Simulation summary

formula & symmetry & functional & density of electronic states g(E) within roughly 0.4 eV on either side of the Fermi level [states/eV per atom] \\
\hline
Zr8C4S & No. 115 & DFT (PBEsol) & 0.500 \\